ScInS3 (Cmc21) / strained cells' levels (r2SCAN, without spin-orbit coupling) / hole deformation potential: 1.7 eV
B3Ba5CNO9 (C2221) / strained cells' levels (r2SCAN, without spin-orbit coupling) / hole deformation potential: 1.6 eV
AlPSeZn (Pca21), temperature: 900, bands: hse06, carriers: holes, doping: 19 / strained cells' levels (r2SCAN, without spin-orbit coupling) / hole deformation potential: 2.3 eV
MgCdZn2Te4 (I-42m) / strained cells' levels (r2SCAN, without spin-orbit coupling) / hole deformation potential: 1.3 eV
tetradymite (Bi2STe2) (R-3m) / strained cells' levels (r2SCAN, without spin-orbit coupling) / hole deformation potential: 4.7 eV
spinel Al2CdS4 / strained cells' levels (r2SCAN, without spin-orbit coupling) / hole deformation potential: 0.3 eV
BrSbSr2 (R-3m) / strained cells' levels (r2SCAN, without spin-orbit coupling) / hole deformation potential: 1.9 eV
BaO7Si2Zn2 (Cmcm) / strained cells' levels (r2SCAN, without spin-orbit coupling) / hole deformation potential: 0.8 eV
IP5Sr8 (I-4) / strained cells' levels (r2SCAN, without spin-orbit coupling) / hole deformation potential: 1.6 eV
MgZn3Se4 (I-42m) / strained cells' levels (r2SCAN, without spin-orbit coupling) / hole deformation potential: 1.2 eV
ordered Cd0.5Zn0.5Te (I-42d) / strained cells' levels (r2SCAN, without spin-orbit coupling) / hole deformation potential: 1.9 eV
KNbSe2 (P63/mmc) / strained cells' levels (r2SCAN, without spin-orbit coupling) / hole deformation potential: 2.1 eV
GeInSe (R-3m), temperature: 600, bands: hse06, carriers: holes, doping: 19 / strained cells' levels (r2SCAN, without spin-orbit coupling) / hole deformation potential: 2.6 eV
ordered ZnTe0.8S0.2 (Imm2) / strained cells' levels (r2SCAN, without spin-orbit coupling) / hole deformation potential: 2.7 eV
chalcopyrite BeP2Sn, temperature: 300, bands: hse06, carriers: holes, doping: 19 / strained cells' levels (r2SCAN, without spin-orbit coupling) / hole deformation potential: 2.3 eV
BCu2GaS4 (I-4), temperature: 600, bands: hse06, carriers: holes, doping: 19 / strained cells' levels (r2SCAN, without spin-orbit coupling) / hole deformation potential: 1.2 eV